Simulation summary

individual Rh atom on a free-standing 1H-WS₂ monolayer in which O occupies one S site of the upper S plane, at the transition state for crossing the sheet | r²SCAN+rVV10 | shortest Rh–W distance d_min 2.32 Å | deformation energy, E_def, of the 2D sheet 7.52 eV